Simulation summary

formula & space group & case & functional & remark & E$_{vac}$ − E$_{CBM}$ [eV] \\
\hline
S$_2$Sb & - & 2D sheet & r2SCAN+D4 & - & 3.32 \\
Cu$_2$MgSe$_4$Si (1 0 0) surface & #121 & t$_{film}$ = 8.5 Å & r2SCAN & doubtful: the cells may differ in a second way, such as a distortion that only some of them made, so their differences needn't come from the stated change & 4.36 \\
CsSnS3 & P-1 & (110) surface, 7.2 Å film & r2SCAN & - & 2.87 \\
ordered Sc$_{0.5}$Ga$_{0.25}$Al$_{0.25}$N (0 1 0) surface & #12 & t$_{film}$ = 7.7 Å & PBEsol & - & 2.98 \\
CI$_2$Y$_2$ & - & Sc at the Y position in a sheet, 1 of 14 replaced & HSE06 & - & 4.40 \\
ordered Rb$_{0.8}$K$_{0.2}$F (1 0 0) surface & #139 & t$_{film}$ = 5.9 Å & PBEsol & - & 1.04 \\
ordered GaTe$_{0.5}$Se$_{0.5}$ & #186 & 2D sheet, 3 ML & HLE16 & doubtful & 6.23 \\
ordered Hf$_{0.5}$Ti$_{0.5}$S$_2$ (0 0 1) surface & #4 & t$_{film}$ = 12.2 Å & HSE06 & - & 4.42 \\